{"formula": "LaBe2Si2", "sg": "I4/mmm", "xc": "DFT-PBE", "volume per atom [Å³ per atom]": 16.0}